{"compound": "Na3Li5Te4", "space_group": "P-43m", "method": "DFT (PBEsol)", "orientationally averaged effective hole mass (harmonic average) [m₀]": 0.549, "Hill shear modulus [GPa]": 11.21, "Young's modulus (Voigt–Reuss–Hill average) [GPa]": 29.12, "ω_max(Γ) of the simulation cell [cm⁻¹]": 326.8, "ΔE_mix vs. Fm-3m Li2Te and Fm-3m Na2Te [meV atom⁻¹]": 42.44, "isotropic Poisson ratio (VRH)": 0.298}
{"compound": "barium tin lead oxide BaSnPbO3", "space_group": "Cc, #9", "method": "AM05", "orientationally averaged effective hole mass (harmonic average) [m₀]": 0.645, "ΔE_mix vs. C2/c BaSn2O3 and C2/c BaPb2O3 [meV atom⁻¹]": -8.324}
{"compound": "InSSbSe2", "space_group": "P3m1, #156", "method": "MVS", "orientationally averaged effective hole mass (harmonic average) [m₀]": 0.633}
{"compound": "yttrium scandium indium selenide YSc2In3Se6", "space_group": "C2/m, #12", "method": "WC", "remark": "doubtful: the gap is so narrow that the bands may be inverted", "orientationally averaged effective hole mass (harmonic average) [m₀]": 0.196}
{"compound": "Ga3BN2P2", "space_group": "P-4m2", "method": "DFT (r2SCAN)", "remark": "doubtful", "orientationally averaged effective hole mass (harmonic average) [m₀]": 0.284}
{"compound": "Br4Cl2Rb2Ti", "space_group": "C2/m, #12", "method": "DFT (PBEsol)", "remark": "doubtful", "orientationally averaged effective hole mass (harmonic average) [m₀]": 1.718}
{"compound": "lithium vanadium telluride Li3VTe4", "space_group": "P-43m, #215", "method": "DFT (PBEsol)", "orientationally averaged effective hole mass (harmonic average) [m₀]": 1.054, "C11 [GPa]": 18.85, "C12 [GPa]": 2.32, "C44 [GPa]": -0.07}
{"compound": "BeS2SeTeZn3", "space_group": "Amm2, #38", "method": "DFT (PBEsol)", "orientationally averaged effective hole mass (harmonic average) [m₀]": 0.314, "Hill shear modulus [GPa]": 34.03, "Young's modulus (Voigt–Reuss–Hill average) [GPa]": 87.74, "ω_max(Γ) of the simulation cell [cm⁻¹]": 504.4, "ΔE_mix vs. Amm2 BeZn3S2Se2 and Amm2 BeZn3S2Te2 [meV atom⁻¹]": -11.23, "isotropic Poisson ratio (VRH)": 0.289}
{"compound": "AgBe4LiNa2Sb4", "space_group": "C2/m, #12", "method": "DFT (PBEsol)", "orientationally averaged effective hole mass (harmonic average) [m₀]": 0.377, "Hill shear modulus [GPa]": 22.00, "Young's modulus (Voigt–Reuss–Hill average) [GPa]": 55.80, "ω_max(Γ) of the simulation cell [cm⁻¹]": 496.4, "isotropic Poisson ratio (VRH)": 0.268, "polycrystalline P-wave velocity [km/s]": 3.823}
{"compound": "CsLi2RbS4Sn2", "space_group": "Cm, #8", "method": "DFT (r2SCAN)", "orientationally averaged effective hole mass (harmonic average) [m₀]": 1.398, "Hill shear modulus [GPa]": 8.44, "Young's modulus (Voigt–Reuss–Hill average) [GPa]": 21.55, "isotropic Poisson ratio (VRH)": 0.278, "polycrystalline P-wave velocity [km/s]": 2.801}
{"compound": "Al3NP2", "space_group": "P3m1, #156", "method": "DFT (r2SCAN)", "orientationally averaged effective hole mass (harmonic average) [m₀]": 0.397}
{"compound": "Hf2N2Se", "space_group": "Immm, #71", "method": "DFT (r2SCAN)", "orientationally averaged effective hole mass (harmonic average) [m₀]": 0.391}
{"compound": "Al4As4B3P3", "space_group": "R3m, #160", "method": "DFT (r2SCAN)", "orientationally averaged effective hole mass (harmonic average) [m₀]": 0.314}
{"compound": "AgSSeY", "space_group": "R-3m, #166", "method": "DFT (PBEsol)", "orientationally averaged effective hole mass (harmonic average) [m₀]": 0.903}
{"compound": "scandium indium aluminum nitride Sc2InAlN4", "space_group": "R3m, #160", "method": "DFT (PBEsol)", "orientationally averaged effective hole mass (harmonic average) [m₀]": 0.609, "Hill shear modulus [GPa]": 135.1, "Young's modulus (Voigt–Reuss–Hill average) [GPa]": 334.4, "C11 [GPa]": 411.0, "C12 [GPa]": 127.8}
{"compound": "GaAlNP", "space_group": "Cc", "method": "DFT (r2SCAN)", "remark": "doubtful", "orientationally averaged effective hole mass (harmonic average) [m₀]": 0.445}
{"compound": "C3Ca3Se", "space_group": "Cmmm, #65", "method": "PBEsol+D4", "orientationally averaged effective hole mass (harmonic average) [m₀]": 0.857, "Hill shear modulus [GPa]": 25.52, "Young's modulus (Voigt–Reuss–Hill average) [GPa]": 67.18, "isotropic Poisson ratio (VRH)": 0.316, "polycrystalline P-wave velocity [km/s]": 5.873}
{"compound": "Li2Nb2OSe3", "space_group": "P3m1, #156", "method": "DFT (PBEsol)", "orientationally averaged effective hole mass (harmonic average) [m₀]": 0.917}
{"compound": "Cs2BaSn2Te4", "space_group": "C2/m", "method": "DFT (PBEsol)", "orientationally averaged effective hole mass (harmonic average) [m₀]": 0.579, "Hill shear modulus [GPa]": 9.53, "Young's modulus (Voigt–Reuss–Hill average) [GPa]": 24.23, "isotropic Poisson ratio (VRH)": 0.271, "polycrystalline P-wave velocity [km/s]": 2.410}
{"compound": "AlBeN2PSi", "space_group": "Cc, #9", "method": "hybrid DFT (HSE06)", "orientationally averaged effective hole mass (harmonic average) [m₀]": 0.819}
{"compound": "MgCd3SeTe3", "space_group": "Cm", "method": "r2SCAN-L", "orientationally averaged effective hole mass (harmonic average) [m₀]": 0.343}
{"compound": "Mg4S3Te", "space_group": "R3m, #160", "method": "DFT (PBEsol)", "orientationally averaged effective hole mass (harmonic average) [m₀]": 0.441, "Hill shear modulus [GPa]": 15.73, "Young's modulus (Voigt–Reuss–Hill average) [GPa]": 42.72, "C11 [GPa]": 77.78, "C12 [GPa]": 38.63}
{"compound": "As4BeSiSnZn", "space_group": "I-4, #82", "method": "r2SCAN+D3(BJ)", "orientationally averaged effective hole mass (harmonic average) [m₀]": 0.173}
{"compound": "magnesium silver indium sulfide Mg2AgInS4", "space_group": "I-42m, #121", "method": "TASK", "orientationally averaged effective hole mass (harmonic average) [m₀]": 0.794}